Simulation summary

formula & space group & system & theory & remark & energy of formation [eV] \\
\hline
Pt3PdSe8 & - & neutral platinum-on-palladium antisite defect (PtPd) in a sheet, 48 atoms per supercell, pure elements as reference & MS1 & doubtful: it includes the strain energy of another functional's geometry & -0.3 \\
Ba2SiSe5 & Cm & neutral Si vacancy, 32-atom cell, from the pure elements & rev-vdW-DF2 & doubtful: it includes the strain energy of another functional's geometry & 3.0 \\
Ba2In4GeSn3 & P-4m2 & neutral indium-on-tin antisite defect (InSn) (5-fold site), 30 atoms per supercell, pure elements as reference & r2SCAN & - & -0.2 \\
Sr2Pt4NiSi3 & P-4m2 & neutral platinum-on-silicon antisite defect (PtSi) (4-fold site), 30 atoms per supercell, pure elements as reference & HSE06 & doubtful: it includes the strain energy of another functional's geometry & 0.4 \\
Y4Al4O11 & Pm & neutral Al vacancy (5-fold site), 38-atom cell, from the pure elements & HSE06 & - & 2.6 \\
RbNaAgSb & P21/m & neutral silver-on-antimony antisite defect (AgSb), 32 atoms per supercell, pure elements as reference & HSE06 & doubtful: it includes the strain energy of another functional's geometry & 2.9 \\
Y2FeZnC & P4/mmm & neutral yttrium-on-zinc antisite defect (YZn), 30 atoms per supercell, pure elements as reference & GAM & doubtful: it includes the strain energy of another functional's geometry & 2.2 \\
Zn8S4Se3Te & P3m1 & neutral sulfur-site vacancy (VS) (site 3 of 4), 48 atoms per supercell, pure elements as reference & r²SCAN+SOC & doubtful: it includes the strain energy of another functional's geometry & 4.1 \\
TaOCl2Br & C2/m & neutral oxygen-site vacancy (VO), 30 atoms per supercell, pure elements as reference & vdW-DF2 & doubtful: it includes the strain energy of another functional's geometry & 6.7 \\
Mg3Au2Zn & P4/mmm & neutral magnesium-site vacancy (VMg) (next to 4 Au, 6 Mg and 4 Zn), 24 atoms per supercell, pure elements as reference & r2SCAN & doubtful & 1.1 \\
Au14CuIn & Amm2 & neutral gold-site vacancy (VAu) (site 4 of 7), 32 atoms per supercell, pure elements as reference & r2SCAN & - & 0.3 \\
2H-CrS2 & - & neutral chromium-site vacancy (VCr), in the chromium-rich limit, using a cell of 24 atoms & TPSS & doubtful: it includes the strain energy of another functional's geometry & 5.0 \\
CuGa2Te4 & I-42m & neutral hydrogen interstitial (H_i), 35 atoms per supercell, pure elements as reference & HSE06 & doubtful: it includes the strain energy of another functional's geometry & 0.3 \\
Cs2Sn2O3 & R-3m & neutral Cs vacancy (site 1 of 2), 28-atom cell, from the pure elements & r²SCAN+rVV10 & - & 3.3 \\
Pt3Se4Te2 & - & neutral tellurium-site vacancy (VTe) (site 2 of 2) in a sheet, 27 atoms per supercell, pure elements as reference & LDA & doubtful: it includes the strain energy of another functional's geometry & 2.1 \\
Ti3GeO8 & P2 & neutral oxygen-site vacancy (VO) (site 3 of 4), 24 atoms per supercell, pure elements as reference & r2SCAN & - & 4.2 \\
Cs2NaAsBr6 & Fm-3m & neutral Cu interstitial, 30-atom cell, from the pure elements & r2SCAN & - & 1.0 \\
BaPt2As2 & I4/mmm & neutral arsenic-on-platinum antisite defect (AsPt) (4-fold site), 30 atoms per supercell, pure elements as reference & HSE06 & doubtful: it includes the strain energy of another functional's geometry & 0.8 \\
LaPtAlSi2 & I4mm & neutral aluminum-on-lanthanum antisite defect (AlLa), 45 atoms per supercell, pure elements as reference & HSE06 & doubtful: it includes the strain energy of another functional's geometry & 4.8 \\
Ta5Nb2MoC8 & C2/m & neutral carbon-site vacancy (VC) (next to 2 Nb and 4 Ta), 32 atoms per supercell, pure elements as reference & PET-OMat-S (machine-learned potential) & - & 0.3 \\
In3GaP3Sb & Amm2 & neutral Ga interstitial, 32-atom cell, from the pure elements & HSE06 & doubtful: it includes the strain energy of another functional's geometry & 2.7 \\
MgScSe2 & P-3m1 & neutral selenium self-interstitial (Se_i), 36 atoms per supercell, pure elements as reference & r²SCAN+D3(BJ) & doubtful: it includes the strain energy of another functional's geometry & 1.2 \\
Ga2AlAs3 & P21 & neutral arsenic-site vacancy (VAs) (next to 1 Al and 3 Ga), 72 atoms per supercell, pure elements as reference & PET-OMAD-S (machine-learned potential) & - & 3.1 \\
MgLaSn & P31m & neutral lanthanum-site vacancy (VLa), 27 atoms per supercell, pure elements as reference & PBEsol & - & 2.2 \\